First-principles data

Compound & Symmetry & Method & Result \\
\hline
AuLiCl2 & P6222 & HSE06 & calculated least direct gap 3.51 eV; density 3.64 g/cm³; energy above competing phases 25 meV/atom \\
Li2BaMg2Te4 & P2/m & HSEsol & calculated least direct gap 2.72 eV; density 3.92 g/cm³; energy above competing phases 59 meV/atom \\
NiCs2I4 & P4/mmm & HSE06 & calculated least direct gap 2.52 eV \\
AgTlI2 & I4/mcm & HSE06 & calculated least direct gap 2.24 eV; density 6.69 g/cm³; energy above competing phases 27 meV/atom \\